Simulation summary

Zr3V3C in Fd-3m was studied in DFT (r2SCAN), where its formation enthalpy equals -0.23 eV/atom. Within r2SCAN+U, Co1 O5 Ru1 Sr1 in P21/c is found to have a net magnetization of 0.00 μB per atom. TaNb5C4 in C2/m was studied in DFT (r2SCAN), where its crystal elongation from the Wulff construction equals 1.03, its flatness of the equilibrium crystal shape equals 1.025, its Wulff area ratio A_{hkl}/A_total for the dominant form equals 49 %, its weighted surface energy of the Wulff shape equals 2.31 J/m^2, its energy of formation for a particle 5 nanometres in size equals -0.351 eV/atom and its particle sphericity from the Wulff construction equals 0.86. Mg2GaAsN4 in Pmn21 was studied in DFT (r2SCAN), where its mass density equals 4.40 g cm⁻³, its energy relative to competing phases equals 14 meV per atom and its cohesive energy per atom equals 4.18 eV/atom. Within r2SCAN+rVV10, C1 Sc1 Ta1 in P-3m1 is found to have a mass density of 8.62 g cm⁻³, an energy relative to competing phases of 8 meV per atom, a cohesive energy per atom of 7.40 eV/atom and a DOS at the Fermi level of 0.35 per eV per atom. Within r2SCAN+rVV10, Bi2 Pb3 S4 Te2 in R-3m is found to have a computed smallest valence-to-conduction band separation at the same k-point of 0.64 eV. Within the study of a defect (r2SCAN, against HSE06's band edges, with one trapped carrier's self-interaction removed), Bi-site Ti (Ti_Bi) in Bi14 O24 W1 in P1 is found to have a ΔHf of the defect at EF = E_VBM + Eg/2 in its most favorable growth limit of 0.67 eV. Within DFT (r2SCAN), the (001) surface of Ca16CuSi7O32 in P1 is found to have an E_surf of 1.02 J/m^2. Within DFT (r2SCAN), the (111) surface of Pb3 Tl1 Y2 in Cmmm is found to have an E_surf of 0.67 J/m^2. Within r2SCAN+rVV10, Hf4PtAg in P4/mmm is found to have a volume per atom of 19.7 A^3/atom. Within DFT (r2SCAN), NbCoAs in Pnma is found to have a net magnetization of 0.27 μB per atom. The (10-1) surface of Mg8Cd8Te3Se12S in C2 was studied in DFT (r2SCAN), where its E_surf equals 0.66 J/m^2. NiRhGe in Pnma was studied in DFT (r2SCAN), where its formation enthalpy equals -0.43 eV/atom. The (11-1) surface of La2W19O57 in P-1 was studied in DFT (r2SCAN), where its E_surf equals 1.19 J/m^2. Within DFT (r2SCAN), NiSb3 in Im-3 is found to have a formation enthalpy of -0.13 eV/atom. Within DFT (r2SCAN), FeCo6 in R-3 is found to have a shear modulus μ of 82 GPa and a Young's modulus of 218 GPa. Within DFT (r2SCAN), a dilute Fe solute in W15Mo16Fe in F-43m (remark: with the Fe on Mo) is found to have a dopant solution energy of 0.67 eV, a dissolution energy per dopant atom at saturation of 0.67 eV, a solute misfit volume ΔV of -2.8 Å3 and an Eb (solute–vacancy) of -0.02 eV. Within DFT (r2SCAN), the (001) surface of Cu2 Ga2 S3 Se1 in C2 is found to have an E_surf of 0.54 J/m^2. Cr1 F1 O1 in Pmmn (scheme: MBD-FI, parts: layers) was studied in HSE06+MBD-FI (on r2SCAN+rVV10's structures), where its exfoliation energy E_exf from HSE06 with the MBD-FI dispersion correction equals 21.9 meV/Å^2. Rh13 Ru3 in Amm2 was studied in DFT (r2SCAN), where its shear modulus μ equals 175 GPa and its Young's modulus equals 437 GPa. Ca2 Mg1 Mo1 O6 in P21/c was studied in DFT (r2SCAN), where its volume per atom equals 11.5 A^3/atom. A neutral vacant Se site (Va_Se) in As1 Sc6 Se3 in P21/m was studied in DFT (r2SCAN), where its vacancy-induced change in total magnetic moment equals 1.59 Bohr magnetons. Within r2SCAN+D4, ordered GeTe0.5Se0.5 in Pmc21 is found to have a computed band-gap energy of 0.86 eV. Within DFT-PBEsol, scheelite SrWO4 is found to have a net magnetization of 0.00 μB per atom.